crystal  case  functional  remark  infrared intensity (per cell, summed over both in-plane directions) [km/mol]
α-cristobalite SiO2(101) with a single-silanol density of 4.9 nm⁻²  band of the C-C stretch of CH3 bonded to C (one mode per cell) at the reacting site after the step O-SiMe3* + ZnEt2 → O-ZnEt* + SiMe3Et (earlier: SiMe3(NMe2) binds at O-H and loses NMe2 as HNMe2), A_cell = 1.6 nm²  DFT-PBEsol  not checked against measurements; the product may have lower forms; rough, from few k-points  11